Computed values

Task: estimate the r²SCAN result for tetragonal TaAuGa2 intermetallic (space group P4/mmm).
Answer: bulk modulus B 159 GPa

Task: estimate the PBEsol result for tetragonal yttrium scandium oxide Y2Sc2O (space group P4/mmm) (P = 8 GPa).
Answer: a-axis lattice constant 4.761 Å, c lattice constant 4.190 Å, density 4.961 g cm⁻³ and mean nearest-neighbour distance 2.424 Å